formula; symmetry; theory; incompressibility [GPa]
Pb4Sn2S3Se3; Cm; PBEsol; 49
Hg2ZnSeTe2; Cm; PBEsol; 48
CdHg2STe2; Imm2; PET-OMat-S (machine-learned potential); 37
MnNb5Ge2 (manganese niobium germanide); P-4m2; PBEsol; 198
ordered Hf2.5Ti1.5Zn; Amm2; PET-MAD-S 1.6 (machine-learned potential); 96
Ca4InSb (calcium indium antimonide); P4/mmm; PBEsol; 31
TaPt intermetallic; P4/nmm; MACE-MPA-0 (machine-learned potential); 222
BaAcO2I; I4mm; MACE-MPA-0 (machine-learned potential); 35